Computed values

According to DFT-LDA, NaLiNb2O6 (sodium lithium niobium oxide) (space group R3) (remark: doubtful: it includes the strain energy of another functional's geometry) has an energy of mixing from NaNbO3 and LiNbO3 in the R-3 structure of 8.024 meV/atom.